| compound | case | theory | remark | harmonic wavenumber (intensity-weighted mean) [cm-1] |
|---|---|---|---|---|
| OH-terminated α-cristobalite SiO2(101) with 4.9 single Si-OH groups per nm² | band of the Si-O stretch of OH bonded to Si (mixed with the motion of the slab's own bonds; bend of OH bonded to Si; the higher in wavenumber of 2 such; 2 modes per cell) at the reacting site after the step O-H* + SiMe3(OEt) → O-SiMe2(OEt)* + CH4, cell area 1.6 nm² | PBEsol | such values missed their lab check in r2SCAN+rVV10; the product may have lower forms | 967 |